DFT results

Calculations on the reaction N2(g) → N2* (addition to dangling bonds; one N atom bonds to each site) at two neighbouring atoms of a step's edge (bare Si and bare Si) on 4H-SiC(000-1) with single-bilayer steps and hydrogen passivation everywhere but the reaction site (2.62 nm² cell) with rev-vdW-DF2//r2SCAN+rVV10 (remark: not checked against measurements; a structure isn't fully relaxed; its electronic state is in doubt) yield a pre-reaction adsorption energy, negative when bound of -0.12 eV and an overall reaction energy, from the separated reactants to the product of -0.66 eV.